With r²SCAN, we obtain for the neutral indium vacancy (4-fold site) in Ga₃In₃S₈ (space group Imm2, orthorhombic) (cell size N_atoms = 28) a mean radial displacement of the defect's first coordination shell (positive outward) of -0.049 angstrom and a displacement d_max of the most displaced host atom of 0.243 angstrom.

Calculations on a (100)-oriented surface of AuV₈ (space group I4/mmm, tetragonal) (slab thickness = 17.7 Å) with r²SCAN yield a mean nearest-neighbor separation of 2.504 angstrom, a height difference between the highest and lowest nuclei in the film of 16.38 angstrom and a minimum nearest-neighbour distance of 2.349 angstrom.

With r²SCAN, we obtain for AuIn₃ (space group Fm3̄m, cubic) (remark: doubtful: the cell and its end members may not have kept one structure) an enthalpy of mixing ΔH_mix with respect to pure Im3̄m gold and Im3̄m indium of -14.19 meV atom⁻¹.

Calculations on TaFeRhZn (space group F-43m) with PBEsol (remark: without LO-TO splitting) yield a top zone-centre optical mode of 243 cm⁻¹.

Calculations on a (010)-oriented surface of BiCaO₃ (space group P2₁/c, monoclinic) (slab thickness = 9.0 Å) with r²SCAN yield a surface energy σ of 0.8 J/m2.

Calculations on Ti₂SiAs₃ (space group P4̄m2, tetragonal) with r²SCAN-L yield a mean density of states in a window of roughly ±0.4 eV centred on E_F of 0.337 states/eV per atom.

Calculations on the neutral arsenic vacancy (next to 3 Hf and 3 Sr) in Hf₃SrAs₄ (space group P6₃/mmc, hexagonal) (relative to the pure elements, supercell of 48 atoms) with PBEsol yield an energy of formation of 2.9 eV.

With HSE06, we obtain for substitutional tin on the antimony site in GaIn₄P₃Sb₂ (space group F222, orthorhombic) (1 out of 6) a theoretical widest band gap in the vicinity of the Fermi level of 0.212 eV and a theoretical E_LUMO − E_HOMO of 0.000 eV.

Calculations on a (110)-oriented surface of GaCoRuMn (space group F4̄3m, cubic) (slab thickness = 8.2 Å) with r²SCAN yield a vacuum work function of 4.6 eV.

Calculations on a (110)-oriented surface of Mn₈Si (space group I4/mmm, tetragonal) (slab thickness = 20.8 Å) with PBEsol (remark: doubtful) yield a magnetic moment per atom of 0.1 Bohr magnetons per atom.

Calculations on a nanosheet of Mn₂MgCl₆ (space group C2/m, monoclinic) (2L) with r²SCAN+rVV10 (remark: not the ground state) yield a magnetic moment per atom of 1.1 Bohr magnetons per atom.

Calculations on Sn₂BaTe₃ (space group C2/c, monoclinic) with PET-OMat-S (machine-learned potential) yield an E_form of -0.8 eV/atom.

Calculations on substitutional zinc on the aluminum site in AlSc₂N (space group P6₃/mmc, hexagonal) (1 out of 8) with PBEsol yield a mean density of states in a window of roughly ±0.4 eV centred on E_F of 0.615 states/eV per atom.

Calculations on a neutral As vacancy (site 1 of 4) in In5AlAs4Sb2 (space group P1) (24-atom cell, from the pure elements) with LDA (remark: doubtful: it includes the strain energy of another functional's geometry) yield an energy of formation of 2.3 eV.

Calculations on substitutional silicon on the arsenic site in Ba₄AsSe₂Cl (space group P2/m, monoclinic) (1 out of 4) with mBEEF yield a M_tot per cell of 1 Bohr magnetons and a highest spin magnetic moment among all atomic sites of 0.200 Bohr magnetons.

Calculations on Hg₇MgS₂Te₆ (space group Pm, monoclinic) with PBEsol yield a Mg–neighbour distance averaged over the 4 closest atoms of 2.590 angstrom and a Hg–neighbour distance averaged over the 4 closest atoms of 2.809 angstrom.